Calculated properties

C4O2Se4 (P21/c), +1.5% biaxial strain in the (010) plane, other dimensions held
functional: PBEsol+D3(BJ)
electron band mass: 3.49 m_0

C4H4Cl2 (P-1), at 3 GPa
functional: rVV10
electron band mass: 0.87 m_0